Simulation summary

rutile SnO2 (P42/mnm), Ag migration by the interstitial mechanism, path: the lowest for long-range travel along one line, charge +2 by DFT-PBEsol (remark: not checked against measurements) -> barrier height for migration 0.35 eV, ΔVm (> 0 if the migration barrier rises under compression) -0.7 Å³
(001)-oriented polar orthorhombic Hf0.5Zr0.5O2 (space group Pca2_1) between short-circuited oxygen-terminated RuO2(100) electrodes, 8 cation planes thick, ordered alloy, rutile RuO2 strained to fit the film, abrupt single-domain model, polarization counted from cubic fluorite, with 1/2 N added for each outermost cation at its top interface, polarized toward the top interface by PBEsol on r2SCAN+rVV10 geometries (remark: the same calculation in HSE06 missed its lab check; sensitive to spin) -> electron barrier height for polarization directed away from the interface 3.21 eV, n-type SBH (polarization into the interface) 2.91 eV, hole SBH at the interface on the tail side of the polarization vector 0.89 eV, hole barrier height for polarization directed toward the interface 1.19 eV
the reaction cyclo[CH(SiCl2)CHCHCHCH]* → (Cp)* + SiCl2* on Si/Ti-terminated Ti5Si3(0001) by r2SCAN+rVV10//rev-vdW-DF2 (remark: the same calculation in rev-vdW-DF2 missed its lab check; run without spin, with rev-vdW-DF2's change with spin added; the program warned about an electronic state; the saddle has no imaginary mode on a rigid slab; the barrier may be too low, as DFT didn't follow the whole path) -> ETS − EIS, with the adsorbed reactant as initial state 0.15 eV
H-covered Si(001)-2×1, band of the twist of GeH2 bonded to two Si (mixed with the wag of GeH2 bonded to two Si; one mode per cell) at the reacting site before the step H* + H* → H2(g) (with both atoms from the first of two neighbouring top atoms that aren't dimerised (SiH-H and GeH-H); each site atom also has an outer H), 2.4 nm² cell by r2SCAN+rVV10 (remark: not checked against measurements) -> absolute IR intensity A per cell (E-field perpendicular to the surface) 0.0 km/mol
P-doped amorphous SiO2 (PSG) with eight Si atoms for every P atom (simulation cell Si32P4O74), one Kr atom, at one cell's bottleneck, in a ring of 9 Si, 1 P and 10 O atoms, centred 1.37 Å from the nearest atom of the undisturbed glass, closest contact Kr to O 2.73 Å by r2SCAN+rVV10 (remark: not checked against measurements; the glass is a bond-switching model) -> permeation activation energy EP (maximum along the most favorable pathway through the glass, measured from the free gas) 1.50 eV, bottleneck energy of the easiest diffusion path through the glass, relative to the most stable site 1.82 eV, ΔZPE (permeation barrier) 0.02 eV
gaseous WCl5(OiPr), name: pentachloro(isopropoxo)tungsten by G0W0@ωB97X-D3(BJ)//ωB97X-D3(BJ) (remark: not checked against measurements) -> binding energy of occupied level 7 counted down from the HOMO, degenerate levels counted once 13.9 eV, binding energy of occupied level 8 counted down from the HOMO, degenerate levels counted once 14.5 eV, binding energy of occupied level 9 counted down from the HOMO, degenerate levels counted once 14.6 eV, binding energy of occupied level 10 counted down from the HOMO, degenerate levels counted once 14.8 eV, binding energy of occupied level 11 counted down from the HOMO, degenerate levels counted once 14.8 eV, binding energy of occupied level 12 counted down from the HOMO, degenerate levels counted once 15.0 eV
Ti substituting for W at the (103)[010] symmetric tilt grain boundary in C11b WSi2, one solute atom per 1.00 nm² by DFT-r2SCAN (remark: not checked against measurements) -> ΔW_sep per solute atom (Rice-Wang), solute at the most stable site of either fracture surface, negative for embrittlement -0.71 eV, change in ideal work of separation per area, solute in its most stable free-surface site on either side -0.11 J/m^2, free surface segregation energy E_seg (bulk WSi2 substitutional reference, solute in its lowest-energy site on either fracture surface, exothermic negative) -1.09 eV
additional cobalt atom in the amorphous GeO2 matrix, Fermi level at mid-gap by DFT-r2SCAN (remark: not checked against measurements; a learned potential made the glass) -> most stable charge state 2 e
Be substituting for W in amorphous WSi2, mean over sites by PBEsol on r2SCAN geometries (remark: not checked against measurements; a learned potential made the glass; some hops differ from the host atom's; only 2 sites gave a value; sites were chosen for an easy hop of the host's atom) -> binding energy to a neighboring W vacancy (positive = attractive) 0.01 eV, activation energy of the vacancy hop relative to that of W itself (difference in barriers minus vacancy binding) -1.15 eV
reaction Ru(acac)2(CO)2* + O* → Ru(CH3C(O)CHC(CH2)O)(acac)(CO)2* + OH* on Ru(0001) precovered with 5.0 O per nm², 1.59 nm² cell, acac: acetylacetonate by rev-vdW-DF2 -> r(C···H) of the scissile bond in the transition structure 1.43 Å, d(H–O) at the transition state for the incipient bond 1.18 Å, abs(ν_imag) at the TS, rigid slab 1131 cm⁻¹, net Bader charge of the adsorbate at the transition state -1.28 e, ZPE correction to Ea,fwd -0.12 eV
MoCl4 adsorbed on Mo(321) precovered with 16.2 B per nm², 1.11 nm² cell by optB88-vdW//rev-vdW-DF2 (remark: the same calculation in rev-vdW-DF2 missed its lab check on clean surfaces; a pose with a barely broken bond is lower; an adsorbed state may be short-lived; it may split as it lands; the search may have missed a lower arrangement of the layer) -> adsorption energy, with more negative values meaning stronger binding -3.36 eV, weakening of adsorption relative to the clean surface (positive if weaker) 2.54 eV
Nb3Al (Pm-3n) by PBEsol on rescaled r2SCAN geometries (remark: not checked against measurements) -> bulk Sharvin conductance per unit area in the [110] direction at 300 K 0.994 ×10¹⁵ S/m²